compound & symmetry & case & theory & remark & result \\
\hline
LaPtGaN & P4/nmm & +1.2% strain applied along the [100] axis & PET-OMat-S (machine-learned potential) & - & strain energy 0.630 meV atom⁻¹; uniaxial normal stress (compression negative) 0.901 GPa \\
B20 chromium monosilicide & - & biaxial ε$_∥$ = +1.5%, (111) plane & r2SCAN meta-GGA & - & strain energy 7.139 meV atom⁻¹; average in-plane normal stress (+ tensile, − compressive) 6.148 GPa \\
Hf$_3$Si$_3$N$_8$ & C2 & biaxial ε$_∥$ = +1%, (001) plane & DFT (PBEsol) & - & strain energy 2.332 meV atom⁻¹; average in-plane normal stress (+ tensile, − compressive) 3.358 GPa \\
PbHfSiO$_5$ & C2/c & biaxial ε$_∥$ = -0.75%, (100) plane & MACE-MPA-0 (machine-learned potential) & - & strain energy 1.487 meV atom⁻¹; average in-plane normal stress (+ tensile, − compressive) -2.299 GPa \\
Fr$_3$KBr$_4$ & Cmmm & +1.5% strain applied along the [010] axis & r2SCAN meta-GGA & - & strain energy 0.808 meV atom⁻¹; uniaxial normal stress (compression negative) 0.399 GPa \\
Ag$_8$Ni & I4/mmm & +3% biaxial (001) strain at constant perpendicular cell length & r²SCAN+rVV10 & - & strain energy 20.50 meV atom⁻¹; average in-plane normal stress (+ tensile, − compressive) 6.240 GPa \\
Co$_{10}$NiPtAl$_4$ & Imm2 & -4.5% strain applied along the [100] axis & EAM (force field) & - & strain energy 9.355 meV atom⁻¹; uniaxial normal stress (compression negative) -5.936 GPa \\
Co$_7$Ni$_2$Cu & P3m1 & -3.6% strain applied along the [0001] axis & EAM (force field) & - & strain energy 12.41 meV atom⁻¹; uniaxial normal stress (compression negative) -9.782 GPa \\
PdNiIn$_2$Bi & P3m1 & biaxial ε$_∥$ = +0.75%, (10-10) plane & DFT (PBEsol) & doubtful & strain energy 0.357 meV atom⁻¹ \\
PtNi$_6$Au & P4/mmm & -2.25% biaxial (001) strain at constant perpendicular cell length & DFT (PBEsol) & doubtful & strain energy 19.91 meV atom⁻¹ \\
beta-BaCu$_2$S$_2$ & - & -0.75% strain applied along the [110] axis & vdW-DF-cx & - & strain energy 0.296 meV atom⁻¹; uniaxial normal stress (compression negative) -0.637 GPa \\
Fe2TeSeS2 & Pm & +3% biaxial strain in the (100) plane, other dimensions held & r2SCAN meta-GGA & - & strain energy 25.61 meV atom⁻¹; average in-plane normal stress (+ tensile, − compressive) 7.936 GPa \\
4H-germanium carbide & - & -4.5% strain along the [0001] axis, no transverse cell relaxation & MACE-MPA-0 (machine-learned potential) & - & strain energy 30.92 meV atom⁻¹; uniaxial normal stress (compression negative) -18.46 GPa \\
ordered Mg$_{0.5}$Zn$_{0.5}$O & P3m1 & -1.5% strain applied along the [11-20] axis & DFT (PBEsol) & - & strain energy 1.060 meV atom⁻¹; uniaxial normal stress (compression negative) -1.839 GPa \\
ZnS & P63mc & +3% biaxial strain in the (0001) plane, other dimensions held & Stillinger-Weber (force field) & - & strain energy 17.15 meV atom⁻¹; average in-plane normal stress (+ tensile, − compressive) 4.574 GPa \\
chromium monoxide & P4$_2$/mmc & biaxial ε$_∥$ = -1.6%, (001) plane & MACE-MPA-0 (machine-learned potential) & doubtful: it relaxed to a cell whose proportions differ from the given one's by over 8% & strain energy 4.470 meV atom⁻¹; average in-plane normal stress (+ tensile, − compressive) -3.501 GPa \\
chromium hexafluoride & R-3 & biaxial ε$_∥$ = +0.75%, (11-20) plane & DFT-LDA & - & strain energy 0.214 meV atom⁻¹; average in-plane normal stress (+ tensile, − compressive) 0.419 GPa \\
SnSeTe & C2/m & biaxial ε$_∥$ = -1%, (100) plane & DFT (PBEsol) & - & strain energy 0.661 meV atom⁻¹; average in-plane normal stress (+ tensile, − compressive) -0.292 GPa \\
Mg$_2$AuInS$_4$ & I-42m & biaxial ε$_∥$ = +2%, (001) plane & r2SCAN meta-GGA & - & strain energy 2.946 meV atom⁻¹; average in-plane normal stress (+ tensile, − compressive) 1.018 GPa \\
B2 PdAl & Pm-3m & +1.6% biaxial strain in the (001) plane & optB88-vdW & doubtful: the k-mesh, or the interpolation on it, may be too coarse & strain energy 1.514 meV atom⁻¹; average in-plane normal stress (+ tensile, − compressive) 1.540 GPa \\
ZrAgZn & P-62m & +2.4% shear, axes [0001] and [1-100] & PET-MAD-S 1.6 (machine-learned potential) & - & strain energy 1.527 meV atom⁻¹; tangential stress 1.119 GPa \\
AuCuZn$_2$ & Pmmn & biaxial ε$_∥$ = -0.8%, (001) plane & PET-OMat-S (machine-learned potential) & - & strain energy 0.628 meV atom⁻¹; average in-plane normal stress (+ tensile, − compressive) -0.887 GPa \\
NiCo$_4$Ge$_2$ & R-3m & biaxial ε$_∥$ = -0.75%, (0001) plane & SevenNet-l3i5 (machine-learned potential) & - & strain energy 1.507 meV atom⁻¹; average in-plane normal stress (+ tensile, − compressive) -2.620 GPa \\
SrMg$_2$Ag$_4$ & I4/mmm & +1% strain applied along the [110] axis & DFT (PBEsol) & - & strain energy 0.460 meV atom⁻¹; uniaxial normal stress (compression negative) 0.742 GPa \\